## H interstitial near the amorphous ZrO2/amorphous Al2O3 interface, distance to interface 1 = 0.6 Å, in a-Al2O3, CN(O) = 1 at q = +1, CN(Zr) = 2 at q = -1
r2SCAN meta-GGA results
remark: one site in one model; the same calculation in HSE06 missed its lab check
thermodynamic transition level ε(+1/-1) relative to the valence band maximum of amorphous ZrO2: 2.97 eV